formula & method & vacuum work function [eV] \\
\hline
L12-ordered PtFe$_{3}$(221) surface & r²SCAN & 4.5 \\